Simulation summary

Calculations on CuHfSn [P31m, No. 157] with PBEsol yield a density of states within about 0.4 eV of the Fermi energy of 0.451 states/eV per atom.
With PBEsol, we obtain for Pb_{Sn} in Cd3Se4Sn [I-42m, No. 121] (1 in 4) a substitutional energy of -0.32 eV.
Calculations on neutral V_{Ta} in Co2MnTa [Fm-3m, No. 225] (32-atom cell) with r2SCAN yield an average outward relaxation of the first-neighbor shell around the defect of 0.027 Å and a maximum displacement of a host atom from its unrelaxed position of 0.063 Å.
With HISS, we obtain for AsNa5O4Te [P4/nmm, No. 129] a theoretical bandgap energy of 3.73 eV.
With PBEsol, we obtain for the (101) face of Ag4Ca5Zn [P4/mmm, No. 123] (3.6 Å film) a density of states within about 0.2 eV of the Fermi energy of 0.678 states/eV per atom.
Calculations on the (001) surface of Pd4As [P-421c] (11.3 Å film) with HSE06 (remark: doubtful: it includes the strain energy of another functional's geometry) yield a specific surface energy of 1.48 J m⁻².
With N12, we obtain for S_{N} (site 1 of 2) in AlAs4Ga5N2 [Cm, No. 8] (1 in 6) (remark: doubtful: it includes the strain energy of another functional's geometry) a substitutional energy of -0.98 eV.
Calculations on a neutral Mo-on-Ta antisite in TaMo2Se2Te4 [P3m1] (36-atom cell, from the pure elements) with optB88-vdW (remark: doubtful: it includes the strain energy of another functional's geometry) yield an E_f of 0.52 eV.
With HSE06, we obtain for AgCuS2SeSn [P21, No. 4] a theoretical bandgap energy of 0.80 eV.
Calculations on the (11-20) surface of RbBrF6 [R-3m] (7.8 Å film) with r2SCAN yield a VBM depth below vacuum of 8.57 eV.
Calculations on the (10-11) face of Au2Pd [R-3m, No. 166] (6.1 Å film) with r2SCAN yield an average nearest-neighbour interatomic distance of 2.748 Å, a slab thickness d between the centres of the outermost atoms of 5.324 Å and a minimum interatomic distance of 2.694 Å.
With PBEsol, we obtain for the (100) face of As3Ba2Ta [Cmcm, No. 63] (6.4 Å film) a work function Φ of 2.36 eV.
With PBEsol, we obtain for S substituting for As (site 3 of 4) in Al4As3Sb [Cm] (1 in 12) a substitutional energy of 0.12 eV.
With PBEsol, we obtain for the (100) face of ordered In0.8Ga0.2P [I-4, No. 82] (9.1 Å film) a VBM depth below vacuum of 4.67 eV.
With r²SCAN+SOC, we obtain for the (010) face of AsIn3NSb [Cm, No. 8] (4.1 Å film) a theoretical bandgap energy of 1.74 eV.
Calculations on Zn substituting for Al (site 1 of 3) in GaAlPSb [Pm] (1 in 12) with HSE06 (remark: doubtful: it includes the strain energy of another functional's geometry) yield a substitutional energy of 0.84 eV.
Calculations on the (010) surface of SrSnS2 [Cm] (8.8 Å film) with optB86b-vdW (remark: doubtful: it includes the strain energy of another functional's geometry) yield a specific surface energy of 0.45 J m⁻².
Calculations on Zr_{Ir} in rutile iridium oxide (1 in 8) with optB88-vdW yield a density of states within about 0.4 eV of the Fermi energy of 0.459 states/eV per atom.
Calculations on Ga_{Nb} in delta′-niobium nitride (1 in 24) with PBEsol yield a density of states within about 0.4 eV of the Fermi energy of 0.251 states/eV per atom.
Calculations on Ti6MoCo5 [Immm] with r2SCAN (remark: doubtful; without LO-TO splitting) yield a highest-frequency Γ mode without LO–TO splitting of 320 cm^-1.
Calculations on HfIrWZr [F-43m, No. 216] with LDA yield a density of states within about 0.4 eV of the Fermi energy of 0.752 states/eV per atom.
Calculations on neutral V_{Y} in GeMnO5Y [P-1, No. 2] (32-atom cell) with DD-RSH-CAM yield a theoretical E_LUMO − E_HOMO of 2.292 eV, a total magnetic moment per cell of 1 Bohr magnetons and a max. atomic spin moment ms of 3.512 Bohr magnetons.
With PBEsol, we obtain for Pb substituting for Ag in YbAg2Si2 [I4/mmm] (1 in 10) (remark: doubtful: the average over energy may be far from the value at the Fermi level itself, and can even change the other way) a density of states within about 0.4 eV of the Fermi energy of 2.233 states/eV per atom.
With r2SCAN, we obtain for neutral V_{Cd} (site 1 of 3) in ordered Cd0.5Zn0.5O [P3m1, No. 156] (36-atom cell) (remark: doubtful: the moment doesn't fit the electron count, so bands are partly filled on this k-mesh) a total magnetic moment per cell of 1.751 Bohr magnetons and a max. atomic spin moment ms of 0.372 Bohr magnetons.
Calculations on neutral Rh_{Sc} in LaRhScSi2 [I-4m2, No. 119] (25-atom cell, from the pure elements) with AM05 (remark: doubtful: it includes the strain energy of another functional's geometry) yield an E_f of -0.36 eV.
With HSE06, we obtain for the (100) face of Ge3Ru4Ti [I4/mmm, No. 139] (8.5 Å film) (remark: doubtful) a density of states within about 0.2 eV of the Fermi energy of 0.435 states/eV per atom.
With LAK, we obtain for Li_{Mo} in alpha-molybdenum ditelluride (1 in 8) (remark: doubtful: it includes the strain energy of another functional's geometry) a substitutional energy of 1.62 eV.
When bulk GaN (wurtzite, P63mc) is measured, the band gap is 3.42 eV. With HSE06, we obtain for the (110) surface of rock-salt GaN [Fm-3m] (4.5 Å film) a theoretical bandgap energy of 0.00 eV.
Calculations on the (100) face of Br2ORb4 [I4/mmm, No. 139] (8.1 Å film) with r2SCAN yield a theoretical bandgap energy of 0.80 eV.
Calculations on Cu_{Fe} in Heusler Co2FeGe [Fm-3m, No. 225] (1 in 8) with PET-OMat-S (machine-learned potential) yield a substitutional energy of 0.21 eV.
With PBEsol, we obtain for the (010) face of CuSi4Ti4 [C2/m, No. 12] (7.2 Å film) a work function Φ of 4.23 eV.
Calculations on the (010) face of Ge2Hf2Pt [C2/m, No. 12] (8.1 Å film) with PBEsol yield a specific surface energy of 2.01 J m⁻².